Calculations on Ra2N2H [C2/c] with r2SCAN yield a mean Bader basin volume (Ra) of 32.7 Å³, a mean Bader basin volume (N) of 15.5 Å³ and a mean Bader basin volume (H) of 16.9 Å³.

With r2SCAN, we obtain for In1 Ru6 Ta5 [#10] a mean Bader basin volume (Ta) of 13.4 Å³, a mean Bader basin volume (Ru) of 18.0 Å³ and a mean Bader basin volume (In) of 15.0 Å³.

With r2SCAN, we obtain for Ca1 N4 Ta2 [#63] a mean Bader basin volume (Ca) of 11.1 Å³, a mean Bader basin volume (Ta) of 9.9 Å³ and a mean Bader basin volume (N) of 13.1 Å³.

Calculations on Pd1 Se4 Sn1 [#10] with r2SCAN+rVV10 yield a mean Bader basin volume (Pd) of 15.8 Å³, a mean Bader basin volume (Sn) of 16.8 Å³ and a mean Bader basin volume (Se) of 26.5 Å³.

With r2SCAN+rVV10, we obtain for C9H11Cu2N15 [#2] a mean Bader basin volume (Cu) of 11.1 Å³, a mean Bader basin volume (C) of 10.1 Å³, a mean Bader basin volume (N) of 13.7 Å³ and a mean Bader basin volume (H) of 5.3 Å³.

Calculations on Co4 Hf5 Ru1 [#123] with r2SCAN yield a mean Bader basin volume (Hf) of 13.9 Å³, a mean Bader basin volume (Co) of 17.8 Å³ and a mean Bader basin volume (Ru) of 21.0 Å³.

With r2SCAN, we obtain for Sr2PdAg3 [Pmm2] a mean Bader basin volume (Sr) of 20.1 Å³, a mean Bader basin volume (Pd) of 28.7 Å³ and a mean Bader basin volume (Ag) of 28.6 Å³.

Calculations on O8 Rb1 Se2 Tl3 [#164] with r2SCAN yield a mean Bader basin volume (Rb) of 24.6 Å³, a mean Bader basin volume (Tl) of 30.7 Å³, a mean Bader basin volume (Se) of 8.3 Å³ and a mean Bader basin volume (O) of 16.9 Å³.

Calculations on Hf1 Rh2 Yb1 [#123] with r2SCAN yield a mean Bader basin volume (Yb) of 15.2 Å³, a mean Bader basin volume (Hf) of 12.8 Å³ and a mean Bader basin volume (Rh) of 22.5 Å³.

Calculations on Ag1 F6 Sb1 Se2 [#15] with r2SCAN yield a mean Bader basin volume (Ag) of 21.2 Å³, a mean Bader basin volume (Sb) of 8.2 Å³, a mean Bader basin volume (Se) of 28.4 Å³ and a mean Bader basin volume (F) of 16.0 Å³.

With r2SCAN, we obtain for stillwellite-type lanthanum borogermanate [#144] a mean Bader basin volume (La) of 18.2 Å³, a mean Bader basin volume (Ge) of 8.0 Å³, a mean Bader basin volume (B) of 1.2 Å³ and a mean Bader basin volume (O) of 14.0 Å³.

With r2SCAN+rVV10, we obtain for In1 Te6 Ti3 [#11] a mean Bader basin volume (In) of 26.0 Å³, a mean Bader basin volume (Ti) of 11.3 Å³ and a mean Bader basin volume (Te) of 35.3 Å³.

With r2SCAN, we obtain for x-C2S [#14] a mean Bader basin volume (Ca) of 12.4 Å³, a mean Bader basin volume (Si) of 2.8 Å³ and a mean Bader basin volume (O) of 17.7 Å³.

With r2SCAN+U, we obtain for europium manganite (EuMnO3) [#62] a mean Bader basin volume (Eu) of 15.0 Å³, a mean Bader basin volume (Mn) of 7.1 Å³ and a mean Bader basin volume (O) of 11.6 Å³.

Calculations on Ca1 S4 Tm2 [#62] with r2SCAN yield a mean Bader basin volume (Ca) of 13.5 Å³, a mean Bader basin volume (Tm) of 14.4 Å³ and a mean Bader basin volume (S) of 29.5 Å³.

Calculations on Au1 La6 Se5 [#12] with r2SCAN+rVV10 yield a mean Bader basin volume (La) of 23.4 Å³, a mean Bader basin volume (Au) of 37.6 Å³ and a mean Bader basin volume (Se) of 32.8 Å³.

With r2SCAN+rVV10, we obtain for Ba1 I8 Rb3 Tl3 [#166] a mean Bader basin volume (Rb) of 30.5 Å³, a mean Bader basin volume (Tl) of 34.5 Å³, a mean Bader basin volume (Ba) of 29.4 Å³ and a mean Bader basin volume (I) of 57.8 Å³.

With r2SCAN, we obtain for Hf1 S17 Th8 [#12] a mean Bader basin volume (Th) of 20.5 Å³, a mean Bader basin volume (Hf) of 12.7 Å³ and a mean Bader basin volume (S) of 26.8 Å³.

Calculations on Al3 Nb12 Pd1 [#47] with r2SCAN yield a mean Bader basin volume (Nb) of 17.6 Å³, a mean Bader basin volume (Pd) of 20.5 Å³ and a mean Bader basin volume (Al) of 15.4 Å³.

With r2SCAN, we obtain for Sr2CuNiN2 [Pmmm] a mean Bader basin volume (Sr) of 17.7 Å³, a mean Bader basin volume (Cu) of 18.3 Å³, a mean Bader basin volume (Ni) of 19.0 Å³ and a mean Bader basin volume (N) of 14.4 Å³.

With r2SCAN, we obtain for Br2 Cl1 N3 Sr6 [#164] a mean Bader basin volume (Sr) of 19.1 Å³, a mean Bader basin volume (N) of 23.0 Å³, a mean Bader basin volume (Br) of 36.3 Å³ and a mean Bader basin volume (Cl) of 31.9 Å³.

With r2SCAN, we obtain for La1 Mg1 O1 Y2 [#123] a mean Bader basin volume (La) of 29.6 Å³, a mean Bader basin volume (Y) of 24.5 Å³, a mean Bader basin volume (Mg) of 28.3 Å³ and a mean Bader basin volume (O) of 13.4 Å³.

With r2SCAN, we obtain for Ni2 Pd1 [#227] a mean Bader basin volume (Ni) of 10.5 Å³ and a mean Bader basin volume (Pd) of 15.3 Å³.

With r2SCAN, we obtain for VCrGeC [P-3m1] a mean Bader basin volume (V) of 9.0 Å³, a mean Bader basin volume (Cr) of 9.3 Å³, a mean Bader basin volume (Ge) of 18.6 Å³ and a mean Bader basin volume (C) of 10.6 Å³.